Simulation summary

r2SCAN predicts that AsGaInSb (space group P3m1) has an enthalpy of formation of -0.29 eV/atom.
PBE predicts that a freestanding sheet of Bi$_{2}$MnSe$_{4}$ has an electron affinity (EA) of 4.66 eV.
PET-OMat-S (machine-learned potential) predicts that Al$_{9}$Ti$_{2}$W (space group P4/mmm) has a VRH shear modulus G of 50.48 GPa, a polycrystalline Young's modulus (Hill) of 131.1 GPa, a second-order elastic constant C$_{11}$ of 143.8 GPa, a second-order elastic constant C$_{12}$ of 93.50 GPa, a second-order elastic constant C$_{13}$ of 86.06 GPa and a second-order elastic constant C$_{33}$ of 157.9 GPa.
optB88-vdW predicts that Si$_{2}$Ta$_{3}$Zr (space group Pmc2$_{1}$) (+1.5% (001) biaxial strain) has a calculated bandgap of 0.00 eV.